First-principles data

HSE predicts that rhombohedral CaLaPTe (R3m) has a conduction-band effective mass of 0.36 m₀.
r2SCAN+SOC predicts that Hf4Se2TeS5 (Cm) has a conduction-band effective mass of 0.42 m₀.